When arsenic on the copper site in chalcopyrite copper gallium telluride [I$\bar{4}$2d, No. 122] (1 in 8) is calculated with r2SCAN, the substitution energy E$_{sub}$ is 2.19 eV.

When zirconium on the titanium site (6-fold site) in η-carbide-type Ti$_{4}$Cu$_{2}$O (1 in 16) is calculated with PBEsol, the substitution energy E$_{sub}$ is 0.47 eV.

When chlorine on the selenium site (site 1 of 6) in MgCd$_{2}$Se$_{3}$ [P1, No. 1] (1 in 12) is calculated with r2SCAN+D3(BJ) (remark: doubtful: it includes the strain energy of another functional's geometry), the substitution energy E$_{sub}$ is 0.81 eV.

We ran HSE06 on magnesium on the silver site in AgHg$_{2}$BSe$_{4}$ [I$\bar{4}$, No. 82] (1 in 4) (remark: doubtful: it includes the strain energy of another functional's geometry) and found that its substitution energy E$_{sub}$ is -1.28 eV.

We ran r2SCAN+rVV10 on gold on the platinum site in MnPt$_{2}$Ag [P2/m, No. 10] (1 in 16) (remark: doubtful: it includes the strain energy of another functional's geometry) and found that its substitution energy E$_{sub}$ is 0.26 eV.

We ran LDA on cadmium on the indium site (site 3 of 3) in Ca$_{2}$In$_{8}$Ga [Cmmm, No. 65] (1 in 24) (remark: doubtful: it includes the strain energy of another functional's geometry) and found that its substitution energy E$_{sub}$ is 0.02 eV.

We ran PET-OMAD-S (machine-learned potential) on gallium on the lead site in In$_{2}$PbCl$_{2}$Br$_{2}$ [P$\bar{1}$, No. 2] (1 in 5) (remark: doubtful: it includes the strain energy of another functional's geometry) and found that its substitution energy E$_{sub}$ is 1.10 eV.

We ran BEEF-vdW on tantalum on the titanium site in LiNbO3-type zinc metatitanate (1 in 14) (remark: doubtful: it includes the strain energy of another functional's geometry) and found that its substitution energy E$_{sub}$ is 1.31 eV.

We ran r2SCAN+rVV10 on gold on the silver site in Y$_{2}$AgSn [P4/mmm, No. 123] (1 in 8) and found that its substitution energy E$_{sub}$ is -0.93 eV.

We ran LDA on iron on the cobalt site in Mo$_{3}$Co [Pm$\bar{3}$n, No. 223] (1 in 8) (remark: doubtful: it includes the strain energy of another functional's geometry) and found that its substitution energy E$_{sub}$ is -0.05 eV.

We ran r2SCAN+SOC on silicon on the aluminum site (7-fold site) in Mg$_{3}$Ag$_{2}$Al$_{7}$ [R$\bar{3}$m, No. 166] (1 in 28) (remark: doubtful: it includes the strain energy of another functional's geometry) and found that its substitution energy E$_{sub}$ is 0.25 eV.

We ran r2SCAN on Se substituting for S in KInS [Cmcm] (1 in 12) and found that its substitution energy E$_{sub}$ is 0.17 eV.

We ran r2SCAN+D3(BJ)-ATM on tungsten on the titanium site in TiPd$_{2}$Au$_{4}$ [C2/m, No. 12] (1 in 4) and found that its substitution energy E$_{sub}$ is 2.81 eV.

When Ga substituting for Cd in Cd2Zn3O5 [Imm2] (1 in 6) is calculated with r2SCAN, the substitution energy E$_{sub}$ is -1.58 eV.

When lithium on the magnesium site in SrMg$_{2}$Rh$_{2}$ [I4/mmm, No. 139] (1 in 10) is calculated with r2SCAN+rVV10, the substitution energy E$_{sub}$ is 1.02 eV.

When aluminum on the tin site in PdAu$_{6}$Sn [P$\bar{6}$m2, No. 187] (1 in 6) is calculated with PBEsol, the substitution energy E$_{sub}$ is -0.77 eV.